1. trigonal V$_2$N (divanadium nitride) [P$\bar{3}$1m, trigonal], solute Mo atoms, rich limits from the elemental reference phases or the onset of spontaneous vacancy formation, neglecting secondary compound phases: DFT-r2SCAN (remark: this method missed its lab check; this route is in doubt) equilibrium activation energy Q for diffusion via V vacancies in the V-rich limit, measured from its lowest-energy site 5.25 eV, activation energy for V-vacancy-mediated diffusion at equilibrium under N-rich conditions, referenced to the most stable site 3.61 eV
2. hexagonal VN (vanadium(III) nitride) [P$\bar{6}$m2, hexagonal], solute Mg atoms, rich limits from the elemental reference phases or the onset of spontaneous vacancy formation, neglecting secondary compound phases: DFT-r2SCAN (remark: this method missed its lab check; a structure wasn't relaxed in its final electronic state; this route is in doubt) equilibrium activation energy Q for diffusion via V vacancies in the V-rich limit, measured from its lowest-energy site 6.62 eV, activation energy for V-vacancy-mediated diffusion at equilibrium under N-rich conditions, referenced to the most stable site 3.91 eV